DFT results

compound & system & theory & remark & result \\
\hline
(0001) surface of α-quartz SiO2 bearing 9.7 geminal silanols per nm² & one impact of a neutral 25 eV Ar atom, incidence along the surface normal, lateral distance 1.53 Å to an O at the top and 1.77 Å to a H 0.1 Å below the top, slab temperature 0 K & r2SCAN molecular dynamics & not checked against measurements; the total energy wasn't well conserved; one trajectory, not a mean & kinetic energy of the reflected Ar 2.46 eV; share of its energy that the reflected Ar keeps 9.9 % \\
Mo(110)(2×1)-O at half-monolayer coverage, threefold-hollow sites & one impact of a neutral 50 eV Ar atom, incident at 75° from the normal, on a line that passes 1.77 Å from O 1.1 Å above the top and 0.94 Å from O 1.1 Å above the top, slab at 0 K & r2SCAN molecular dynamics & not checked against measurements; one trajectory, not a mean & kinetic energy of the reflected Ar 43.69 eV; share of its energy that the reflected Ar keeps 87.4 %; exit angle of the reflected Ar (from the normal) 77 degrees; scattering angle of the reflected Ar (from its incident direction) 28 degrees \\
freestanding 1L h-BN & one impact of a neutral 50 eV Ar atom, incident at 75° from the normal, on a line that passes 1.94 Å from N at the top and 1.56 Å from B at the top, slab at 0 K & r2SCAN molecular dynamics & not checked against measurements; one trajectory, not a mean & kinetic energy of the reflected Ar 45.72 eV; share of its energy that the reflected Ar keeps 91.4 %; exit angle of the reflected Ar (from the normal) 76 degrees; scattering angle of the reflected Ar (from its incident direction) 29 degrees \\
AlN(0001), with NH2 on three in four of the top Al atoms and NH3 on the rest & one impact of a neutral 25 eV Ar atom, incident along the normal, on a line that passes 0.88 Å from H 0.5 Å above the top and 0.77 Å from H 0.3 Å above the top, slab at 0 K & r2SCAN molecular dynamics & not checked against measurements; the total energy wasn't well conserved; one trajectory, not a mean & kinetic energy of the reflected Ar 2.61 eV; share of its energy that the reflected Ar keeps 10.5 % \\
Br-passivated 2×1 Si(100) surface with each dimer atom capped by a single Br & one impact of a neutral 50 eV Ar atom, θ = 0°, impact point 0.1 Å from the uppermost Si atom, impact parameter 0.77 Å to an Br at +2.1 Å and 0.10 Å to an Si at 0 Å relative to the top, T_s = 0 K & r2SCAN molecular dynamics & not checked against measurements; one trajectory, not a mean & kinetic energy of the reflected Ar 3.69 eV; share of its energy that the reflected Ar keeps 7.4 %; exit angle of the reflected Ar (from the normal) 17 degrees; scattering angle of the reflected Ar (from its incident direction) 163 degrees; kinetic energy of the SiBr ejected from the front 2.89 eV; exit angle of the SiBr ejected from the front (from the normal) 39 degrees \\
HfO2(-111) (monoclinic, fluorinated, 18.3 F/nm²) & one impact of a neutral 50 eV Ar atom, normal incidence (polar angle 0°), impact parameter 0.1 Å to the highest atom (F), 0.08 Å to F 1.8 Å above the top and 0.69 Å to Hf at the top, slab temperature 0 K & r2SCAN molecular dynamics & not checked against measurements; one trajectory, not a mean & kinetic energy of the reflected Ar 0.17 eV; share of its energy that the reflected Ar keeps 0.3 %; kinetic energy of the F ejected from the front 19.17 eV; exit angle of the F ejected from the front (from the normal) 55 degrees; exit angle of the reflected Ar (from the normal) 30 degrees; scattering angle of the reflected Ar (from its incident direction) 150 degrees \\